Task: estimate the RPBE on r2SCAN geometries result for interstitial W in amorphous W36Si14N50 (inserted into the largest voids, then relaxed, average over sites) (remark: the same calculation in r2SCAN missed its lab check; a learned potential made the glass; other atoms move most in some hops; single hops understate the barrier to diffusion).
Answer: migration barrier of the lowest-energy single hop, relative to its starting site 1.58 eV

Task: estimate the optB86b-vdW on r2SCAN geometries result for Hf diffusion by exchange with a vacancy in tetragonal iridium oxide IrO2 [P42/mnm] (substitutional on the Ir site, paired with V_Ir) (remark: the same calculation in r2SCAN missed its lab check; a structure wasn't relaxed in its final electronic state).
Answer: E_a for diffusion at constant c_v 4.50 eV

Task: estimate the PW6B95-D3(BJ)//ωB97X-D3(BJ) result for the gas-phase protolysis MnCp2 + CH3CH2OH → Mn(CH3CH2O)Cp + CpH (remark: the same calculation in ωB97M-V missed its lab check on activation energies; the saddle lies below the separated products; a ground state's spin is unsure).
Answer: activation enthalpy at 298 K (from separated reactants, sextet path) 31.3 kJ/mol

Task: estimate the optB88-vdW//rev-vdW-DF2 result for the reaction SiH3CH3* → SiH2CH3* + H* on Co/Si-terminated CoSi(100) precovered with 8.5 Cl per nm² (1.17 nm² cell) (remark: the same calculation in rev-vdW-DF2 missed its lab check on clean surfaces' barriers; the surface itself rearranges; it binds differently on the clean surface).
Answer: transition-state destabilization relative to the clean surface, both energies referenced to the gas (positive = less stable) 1.71 eV

Q: What does RPBE give for Mo (bcc) sigma-5 (310)[001] symmetric tilt boundary containing Ar (1 solute atom per 0.78 nm²) (remark: only its sign in r2SCAN was checked against measurements)?
A: The Rice-Wang change in work of separation per solute atom, solute left in its as-cleaved position (negative if embrittling) is -6.55 eV.

Task: estimate the ωB97X-D3(BJ) result for the gas-phase ligand exchange HfHCl3 + BH3 → HfH2Cl2 + BH2Cl.
Answer: molar reaction entropy Δ_rS at T = 298 K and p = 1 bar 18.9 J/(mol K) and ΔZPE of reaction -1.2 kJ mol⁻¹

Task: estimate the DD-PBE0 + transition-state theory with r2SCAN prefactors result for F-doped amorphous In-Zn-O (one F_O, In:Zn = 1:1) (site-averaged) (remark: a learned potential made the glass; not checked against measurements; a lower hop is often missed; one hop doesn't show how mobile it is).
Answer: lg of the lowest-barrier F migration-hop rate in s⁻¹, charge +1, at 100 °C -10.8, lg of the lowest-barrier F migration-hop rate in s⁻¹, charge +1, at 250 °C -3.9 and lg of the lowest-barrier F migration-hop rate in s⁻¹, charge +1, at 400 °C -0.1

Q: What does BEEF-vdW on rev-vdW-DF2 geometries give for an ordered monolayer of the amine C8H19N (R-NH2 → RNH2*, R = octyl) on uncoated W2N(001) in the tetragonal β-Mo2N structure type (2-molecule cell, 3.64 molecules/nm²) (remark: not checked against measurements)?
A: The work function Φ of the uncoated substrate is 4.18 eV.

Q: What does DD-PBE0 on HSE06 geometries give for Hf on Al's site next to Ti on Al's site in wurtzite AlN [P63mc] (charge 0, spin 1, about C1 symmetry, nucleus: Ti with 4 N at 1.99 to 2.11 Å, part of the defect and with the most spin)?
A: The atomic spin population (Voronoi partitioning) is 1.256 electrons.

Task: estimate the ωB97M-V//ωB97X-D3(BJ) result for gaseous Ru(OH)F5 (remark: spin-contaminated).
Answer: multiplicity of the most stable spin state 3

Q: What does HSE06 on r2SCAN geometries give for an O atom (bonded to 4 In; to 3 In without the defect; 3.02 Å from the defect) at interstitial H (charge -1; as a hydroxyl; nearest metals In at 2.6 Å, In at 2.7 Å, In at 2.8 Å, In at 2.8 Å and In at 2.9 Å) in a-In2O3 (remark: such values missed their lab check; a learned potential made the glass; metals trap two of the electrons, and in HSE06 such forms are almost never as stable as charge +1; includes a lasting rearrangement of the glass)?
A: The NQCC C_Q for ¹⁷O is 1.32 MHz.

Task: estimate the RPBE//r2SCAN+rVV10 result for the reaction O-H* + ZnMe2 → O-ZnMe* + CH4 (first ligand exchange) on (101) surface of α-cristobalite SiO2 with 4.9 Q³ silanols per nm² (cell area 1.63 nm²) (remark: r2SCAN+rVV10 missed its lab check on barriers).
Answer: ΔE‡ relative to the adsorbed reactants 0.75 eV, ΔE_TS (vs. separated reactants) 0.96 eV, reverse barrier from the adsorbed products 1.63 eV and overall E_a (max. rise from any state to a later state, incl. desorption) 0.96 eV

Q: What does PBEsol at r2SCAN's lattice give for the (Al_La–Va_O) defect complex in hexagonal La2O3 (charge 0, at a 4-fold site of O, C1 but nearly Cs symmetry, local vibrational mode: the highest of 2, mainly a stretch of O-Al) (remark: its lab check passed, but had no case like this; may lie within the host's longitudinal optical band)?
A: The harmonic frequency is 547 cm⁻¹.

Task: estimate the PBEsol on r2SCAN geometries result for the Bi_N defect in orthorhombic molybdenum nitride MoN [Pnma] (remark: not checked against measurements; the perfect host can distort, which makes this less sure).
Answer: defect formation energy of dissolved Bi, chemical potentials set by bulk Bi and N2 10.88 eV

Q: What does PBEsol ΔSCF on r2SCAN+rVV10 geometries give for a surface Hf atom (bonded to 6 O, and to O of the adsorbate; 1.5 Å below the adsorbate-free surface's top heavy atom) beside intact adsorbed HCHO on amorphous HfO2 surface with OH at an areal density of 6.7 nm⁻² (adsorbate coverage of 0.84 per nm²) (remark: its lab check passed, but had no case like this; one small patch, and a learned potential made the glass; its calibration, in a metal, may not carry over; at best metastable, as a reacted form is lower; a bond of the surface opens; less sure for a transition metal in a compound)?
A: The E_B(Hf 4f7/2) (adsorbate-free surface E_vac = 0, calibrated to one experimental line) is 21.00 eV.

Task: estimate the r2SCAN meta-GGA result for Ir on Te's site in α-TeO2 [P41212] (remark: the spin is unsure).
Answer: unpaired-electron count n_unp at a net charge of +2 3, unpaired-electron count n_unp at a net charge of +1 2, unpaired-electron count n_unp at a net charge of 0 1, unpaired-electron count n_unp at a net charge of -3 0.0, unpaired-electron count n_unp at a net charge of -5 0.0 and μ_Ir in the PAW sphere at defect charge state q = +2 1.31 μB